First-principles data

DFT (r2SCAN) gives trigonal Cl6 Cs1 Ta1 Tl1 in P3m1, no. 156 (-1.5% equibiaxial strain in (0001)) a calculated electronic band gap of 0.0 eV.

r2SCAN+rVV10 predicts that orthorhombic As2 Au5 Sn1 in Immm, no. 71 has an E_form of 0.1 eV per atom.